{"compound": "LaRuSiO5", "space_group": "C2/c", "method": "HSE", "volume per atom [Å^3/atom]": 12.3}
{"compound": "SrFeN2", "space_group": "P2_1", "method": "r2SCANh", "volume per atom [Å^3/atom]": 14.7}